Simulation summary

Crystal; Symmetry; Case; Method; Remark; Surface energy [J/m²]
VO2F; Cc; (110) surface; r2SCAN+rVV10; may be polar; 0.5
(110) Zn3Cu2Ir2 surface; Ibam, no. 72; -; r2SCAN; -; 1.0
(013) Ac2BaGeSe2 surface; Pmma, no. 51; -; r2SCAN+rVV10; -; 0.6
(01-18) W3HfC4 surface; R3m, no. 160; -; r2SCAN; -; 2.8